Computed values

## Al4NbZr in F-43m
r²SCAN-L results
density of states within about 0.4 eV of the Fermi energy: 0.421 states/eV per atom

## NbS5TeW2 in Cm
rVV10 results
E_f: -0.8 eV per atom

## FeHf2V3 in P63/mmc
DFT (r2SCAN) results
lattice parameter a: 5.192 Å
unit-cell edge length c: 7.940 Å
density: 10.13 g/cm3
average nearest-neighbor distance ⟨d_NN⟩: 2.617 Å
closest atom–atom distance: 2.482 Å

## Cs3O4Re in I-42m, substitutional rubidium on the cesium site (site 1 of 2), 1/12 substitution
hybrid DFT (HSE06) results
calculated widest band gap in the vicinity of the Fermi level: 3.113 eV
calculated E_gap (HOMO-LUMO): 3.113 eV

## Ag3Ni3Sn2 (11-20) in R-3m, 8.7 Å slab
r²SCAN+rVV10 results
WF: 4.6 eV

## AuBi8Ni3 (0001) in R-3, 11.2 Å slab
WC results
remark: doubtful: the cells may differ in a second way, such as a distortion that only some of them made, so their differences needn't come from the stated change
WF: 4.0 eV

## Al3BaZn (100) in I-4m2, 11.2 Å slab
DFT (r2SCAN) results
WF: 3.5 eV

## Mn3Rh in Pm-3m, (111) surface, 10.3 Å film
PET-OMat-S (machine-learned potential) results
γ_surf: 2.1 J m-2

## PdRh2S4 in I41/amd, neutral Rh-on-S antisite, 28-atom cell
r²SCAN+rVV10 results
density of states within about 0.4 eV of the Fermi energy: 0.697 states/eV per atom

## Fe2CoNiGe8 in Immm
DFT (PBEsol) results
magnetic moment per atom: 0.1 μB/atom

## Cd8S7Se in Pmm2, neutral sulfur vacancy (site 1 of 5), pure-element reservoirs, 32-atom supercell
mBEEF results
remark: doubtful: it includes the strain energy of another functional's geometry
formation energy E_f: 3.1 eV

## Pd5S2 (001) in C2/c, 10.7 Å slab
DFT (PBEsol) results
density of states within about 0.2 eV of the Fermi energy: 0.434 states/eV per atom

## Hf4Se, (100)-oriented film, film thickness ~8 Å
N12 results
WF: 3.0 eV

## TiVMo2N4 in P3m1, Mn substituting for V, 1 in 4
r²SCAN+rVV10 results
substitution energy: 1.7 eV

## Co2Si in Pnma, substitutional tin on the cobalt site (site 1 of 2), 1/16 substitution
DFT (r2SCAN) results
density of states within about 0.4 eV of the Fermi energy: 0.542 states/eV per atom
spin polarization around the Fermi energy: -22.68 %
total magnetization of the cell: 9.075 μ_B
maximum local spin moment: 1.211 μ_B

## BMg2Pd2Pt4, (101)-oriented film, ≈9-Å-thick layer, film plane {111} in the underlying cubic frame
DFT (r2SCAN) results
WF: 5.0 eV

## Mg2Pb3Se2Te3 in Immm
DFT (r2SCAN) results
mean atomic volume: 29 Å^3/atom

## Rb2CuCl2Br2 in P21/c
PBEsol+D3(BJ) results
remark: doubtful: the k-mesh, or the interpolation on it, may be too coarse
maximum local spin moment: 0.000 μ_B

## HgO3V in P-1
HSE06+D3(BJ) results
calculated band gap: 2.8 eV

## YbPd in Pm-3m, neutral Pd-on-Yb antisite, 32-atom cell, Pd-rich
DFT (r2SCAN) results
formation energy E_f: -0.5 eV

## C8Si7Ti in Cm, neutral carbon vacancy (site 4 of 8), pure-element reservoirs, 32-atom supercell
vdW-DF-cx results
remark: doubtful: it includes the strain energy of another functional's geometry
formation energy E_f: 3.7 eV

## Nb2Al3 in C2/m, (001) surface, 14.3 Å film
DFT (PBEsol) results
γ_surf: 2.9 J m-2

## Au3Pd4Sn (100) in I4/mmm, 10.4 Å slab
HSE12s results
calculated band gap: 0.0 eV

## In3Te2 in R-3m, (11-20) surface, 8.6 Å film
hybrid DFT (HSE06) results
calculated band gap: 0.0 eV